Within PBE0-D3(BJ)//ωB97X-D3(BJ), the gas-phase dissociative electron attachment e⁻ + SnHCl → SnH⁻ + Cl (remark: not checked against measurements) is found to have a thermochemical threshold energy at 0 K of 2.63 eV.
Within transition-state theory on r2SCAN+rVV10, Mo(CO)6 adsorbed on a full inhibitor layer of pivalic acid (bound by tBuCOOH + OH* → C5H9O2* + H2O; 2.8 per nm²), less one molecule per cell, on a-SiO2 (4.1 OH/nm²) (1.45 nm² cell) (remark: not checked against measurements; one patch of a glass that a learned potential made; the slab has a lower form; with estimated vibrations) is found to have a Arrhenius activation energy of molecular desorption (250 °C) of 0.55 eV, a log10 of the prefactor of molecular desorption in s⁻¹ (250 °C) of 16.4, a log10 of the rate constant of molecular desorption in s⁻¹ (150 °C) of 9.8, a log10 of the rate constant of molecular desorption in s⁻¹ (250 °C) of 11.1 and a log10 of the rate constant of molecular desorption in s⁻¹ (350 °C) of 11.9.
Within r²SCAN, an O atom (bonded to 3 Ga and 1 Zn; 2.97 Å from the defect) at an O vacancy (charge 0; the missing O was bonded to 1 Ga and 3 Zn; nearest metals Ga at 1.6 Å, Zn at 1.6 Å, Zn at 1.9 Å, Zn at 2.5 Å and Zn at 3.3 Å) in non-crystalline In–Ga–Zn oxide with [In]:[Ga]:[Zn] = 1:3:6 (remark: not checked against measurements; a learned potential made the glass; with the core hole its sign may differ) is found to have an initial-state O 1s binding-energy shift (relative to its element's mean in the defect-free film) of 0.62 eV and an initial-state O 1s binding-energy shift (relative to the same atom without the defect) of -0.16 eV.
Within ωB97M-V//ωB97X-D3(BJ), gaseous Mo(CO)2(PMe3) (name: dicarbonyl(trimethylphosphine)molybdenum) is found to have a ground-state spin multiplicity of 1.
Within r2SCAN with a full core hole, an O atom (neighbours In at 2.08 Å (which has 6 O), In at 2.14 Å (5 O), In at 2.15 Å (5 O), In at 2.63 Å (5 O); 2.65 Å from the defect) at an O vacancy (charge 0; the missing O was bonded to 3 In; nearest metals In at 1.8 Å, In at 1.8 Å, In at 2.1 Å, Ga at 3.6 Å and Zn at 3.7 Å) in non-crystalline In–Ga–Zn oxide with [In]:[Ga]:[Zn] = 3:1:2 (1 eV broadening, energy scale calibrated to ZnO's measured peak) (remark: not checked against measurements; a learned potential made the glass) is found to have a peak cross-section of the O K-edge absorption (1st of 2 peaks) of 1.09 Mb and a peak cross-section of the O K-edge absorption (2nd of 2 peaks) of 0.66 Mb.
Within r2SCAN+rVV10, Si0.5Ge0.5(100)-2×1 with one H per dimer atom, post-replacement of 1.6 H/nm² with Br (1.23 nm² cell) (remark: one random arrangement of the alloy; this method missed its lab check on level shifts) is found to have a shift of the vacuum level from the unmodified surface (against the potential deep in the slab) of 0.36 eV.
atomic O on acac-precovered Rh(111) (1.9 acac/nm²) (1.57 nm² cell, acac: acetylacetonate) was studied in rev-vdW-DF2 (remark: this method missed its lab check on clean surfaces), where its formation energy (against H2O(g) and H2(g)) equals 0.26 eV.
Within r²SCAN, the complex formed by an oxygen interstitial and substitutional tellurium (O_{i}–Te_{Si}) in diamond cubic silicon (space group Fd-3m) (charge +2, C1 but nearly Cs symmetry, local vibrational mode: the 2nd highest of 2, mostly of atoms other than the defect's O) is found to have a share of the mode's kinetic energy (on a Si 1.63 Å from the defect's O) of 0.48, a share of the mode's kinetic energy (on a Si 1.59 Å from the defect's O) of 0.45 and a share of the mode's kinetic energy (on the defect's O) of 0.04.
Within r²SCAN, an O atom (bonded to 3 In and 1 Ga; 2.59 Å from the defect) at an O vacancy (charge 0; the missing O was bonded to 2 In, 1 Ga and 1 Zn; nearest metals Zn at 1.8 Å, In at 1.9 Å, In at 2.7 Å, Ga at 3.3 Å and Ga at 3.5 Å) in a-InGaZnO4 obtained at a quenching rate of 270 K ps⁻¹ (remark: not checked against measurements; a learned potential made the glass; includes a lasting rearrangement of the glass; with the core hole its sign may differ) is found to have an initial-state O 1s binding-energy shift (relative to its element's mean in the defect-free film) of -0.20 eV and an initial-state O 1s binding-energy shift (relative to the same atom without the defect) of -0.27 eV.
Within B2GP-PLYP-D3(BJ)//ωB97X-D3(BJ), dissociative electron capture by gaseous GeH3I to give GeH3 + I⁻ (remark: not checked against measurements) is found to have a thermochemical threshold energy at 0 K of -0.06 eV.
Within r2SCAN+rVV10//rev-vdW-DF2, the reaction AlH(CH3)* → Al(CH3)* + H* on Al/Ni-terminated NiAl(110) (remark: this method puts whole depositions too far uphill) is found to have a reaction energy (each species adsorbed separately) of -0.17 eV.
Within r2SCAN+rVV10, layered hexagonal phase of AlN with a scandium cation fraction of 25%, constrained to stay flat (clamped to the wurtzite phase's (0001) plane at -1% biaxial strain, one quasi-random Al36Sc12N48 cell) is found to have a volume per cation site of 19.86 Å³, a c/a ratio of 1.416 and a mean in-plane stress (positive if tensile) of -35.2 GPa.
Within HSE, an oxygen monovacancy (V_{O}) in rutile (titania) (charge +1, spin 1/2, about Cs symmetry, nucleus: Ti with 6 O at 1.91 to 1.99 Å, 3.51 Å from the atom with the most spin) (remark: hardly checked against measurements for such a metal; the defect's images may have set the spin's place; much of the isotropic part may be the PAW potential's error; its structure isn't quite that of the measured centre; the orbital term is left out, and may be large) is found to have an isotropic ⁴⁷Ti hyperfine coupling a of -3.24 MHz.
the gas-phase reaction NbI4 → NbI3 + I was studied in a collision-limit estimate on CCSD(T)//PBE0-D3(BJ) with Lindemann falloff (remark: not checked against measurements), where its log10 of an upper bound on the rate constant in s⁻¹ (300 °C, in 100 Pa of N2) equals -9.0.
The reaction [C5H7O2]* + HfCl4 → Cl* + [C5H7O2]HfCl3* at a full inhibitor layer of acetylacetone (enol) (bound by Hacac + OH* → C5H7O2* + H2O; 3.3 per nm²) on amorphous HfO2 with 6.7 OH per nm² (1.19 nm² cell) was studied in HSE06-D3(BJ)//r2SCAN+rVV10 (remark: not checked against measurements; one patch of a glass that a learned potential made; the top may be a constrained point on the way into the layer), where its transition-state energy (relative to the separated reactants) equals -0.65 eV.
Within rev-vdW-DF2, the surface reaction CHCCHCCCH_ads → CHCCCHCC_ads + H_ads on single-crystal Ru(10-11) (remark: not checked against measurements) is found to have a reaction energy (each species adsorbed separately) of -0.06 eV.